Simulation summary

orthorhombic In<sub>2</sub>PSb (Ima2), neutral In vacancy (next to 2 P and 2 Sb), 32-site supercell, all Δμ = 0 relative to the elemental phases | PET-MAD-S 1.6 (machine-learned potential) | defect formation enthalpy ΔH<sub>f</sub>: 2.75 eV
monoclinic Ni<sub>6</sub>SnSe<sub>2</sub> (Cm), In substitutional on Sn, 1 out of 4 | SOGGA (remark: doubtful: it includes the strain energy of another functional's geometry) | substitution energy E<sub>sub</sub>: 0.50 eV
(1 0 0)-oriented orthorhombic RbBaBr<sub>3</sub> surface (Pmmn), 7.3-Å-thick slab | r²SCAN | γ<sub>surf</sub>: 0.25 J/m²
orthorhombic Mg<sub>2</sub>Ag<sub>5</sub>Cu (Pbam), neutral Ag on the Mg site, 32-site supercell, all Δμ = 0 relative to the elemental phases | PET-MAD-S 1.6 (machine-learned potential) | defect formation enthalpy ΔH<sub>f</sub>: 0.53 eV
orthorhombic ScCu<sub>2</sub>Si (Cmcm) | HSE | theoretical energy gap: 0.00 eV
(1 0 0)-oriented orthorhombic Y<sub>3</sub>Ni<sub>2</sub>Si<sub>2</sub> surface (Immm), 8.0-Å-thick slab | r²SCAN+rVV10 | mean density of states in a window of roughly ±0.2 eV centred on E<sub>F</sub>: 0.875 states/eV per atom
orthorhombic Cd<sub>3</sub>ZnS<sub>2</sub>Se<sub>2</sub> (Cmm2), Sb substitutional on Se, 1 out of 8 | GGA-PBEsol (remark: doubtful: the moment doesn't fit the electron count, so bands are partly filled on this k-mesh) | total spin moment m<sub>s</sub> of the cell: 0.781 μ_B | largest on-site spin moment: 0.174 μ_B
Mg<sub>3</sub>RhCu<sub>2</sub>In<sub>3</sub>, thin film exposing the (10-10) face, thickness ≈ 13 Å, indices referred to the ordered cell | HSE | theoretical energy gap: 0.00 eV
ZnO (I4cm), (110) surface, 13.5 Å film | r²SCAN+rVV10 | valence band maximum below the vacuum level: 6.11 eV [measured: ZnO (P63mc): ionisation energy = 7.92 eV]
post-titanite CaGe<sub>2</sub>O<sub>5</sub> | r²SCANh | theoretical widest gap in the density of states around E<sub>F</sub>: 4.797 eV | theoretical occupied-unoccupied gap: 4.797 eV
rhombohedral BiInNi<sub>2</sub>O<sub>6</sub> (R3), Sn substitutional on Bi, 1 out of 4 | HISS | mean density of states in a window of roughly ±0.4 eV centred on E<sub>F</sub>: 0.071 states/eV per atom | spin polarization near the Fermi level: 100 % | total spin moment m<sub>s</sub> of the cell: 15 μ_B | largest on-site spin moment: 1.765 μ_B
A15 Nb<sub>3</sub>Ir, Sb substitutional on Nb, 1 out of 24 | r²SCAN+SOC | mean density of states in a window of roughly ±0.4 eV centred on E<sub>F</sub>: 0.664 states/eV per atom
(0 1 0)-oriented monoclinic BaIn<sub>4</sub>Sb<sub>2</sub> surface (C2/m), 10.2-Å-thick slab | HSE | theoretical energy gap: 0.00 eV
(1 0 0)-oriented tetragonal CaLa<sub>2</sub>ThN<sub>4</sub> surface (I4/mmm), 10.2-Å-thick slab | HSEsol | CBM depth below vacuum: 1.33 eV
(1 0 0)-oriented orthorhombic Ca<sub>2</sub>CdAsBi surface (Cmc2<sub>1</sub>), 8.9-Å-thick slab | DFT-LDA | valence band maximum below the vacuum level: 3.90 eV
triclinic BaAg<sub>10</sub>Zn<sub>2</sub> (P-1), neutral H at an interstitial site, 26-site supercell, all Δμ = 0 relative to the elemental phases | SG4 (remark: doubtful: it includes the strain energy of another functional's geometry) | defect formation enthalpy ΔH<sub>f</sub>: 0.09 eV